First-principles data

Task: estimate the the RPA on a second structure type (on r2SCAN's orbitals) result for wurtzite LiBr (space group P63mc, no. 186).
Answer: RPA relative energy of the rock-salt structure 3 meV atom⁻¹

Q: What does the RPA on a second structure type (on r2SCAN's orbitals) give for beta-MnSe (type: rock salt)?
A: The RPA relative energy of the rock-salt structure is -24 meV atom⁻¹ and the abs(ΔE_RPA) relative to the B1 phase is 24 meV atom⁻¹.

Task: estimate the the RPA on a second structure type (on r2SCAN's orbitals) result for FeN (space group F-43m, no. 216).
Answer: RPA relative energy of the rock-salt structure 125 meV atom⁻¹ and abs(ΔE_RPA) relative to the B1 phase 125 meV atom⁻¹

Task: estimate the the RPA on a second structure type (on r2SCAN's orbitals) result for zinc-blende LiI (type: rock salt).
Answer: RPA relative energy of the rock-salt structure 11 meV atom⁻¹ and abs(ΔE_RPA) relative to the B1 phase 11 meV atom⁻¹

Task: estimate the the RPA on a second structure type (on r2SCAN's orbitals) result for MgTe (space group P4/nmm, no. 129).
Answer: RPA relative energy of the rock-salt structure -59 meV atom⁻¹